Computed values

(110) surface of silicon with every outermost atom terminated by a single hydrogen atom, etch step (*Si)(*SiH)2Si(OH) + HF(g) → (*SiH)2SiF(OH) + *SiH (HF breaking the Si-Si back bond), supercell cross-section 1.25 nm²; r2SCAN+rVV10; change in zero-point energy from the adsorbed reactant to the transition state: -0.10 eV; zero-point correction to the barrier measured from the separated reactants: -0.02 eV; ZPE correction to E_ads (before reaction): 0.07 eV; zero-point energy correction to the reaction energy relative to the separated reactants: 0.02 eV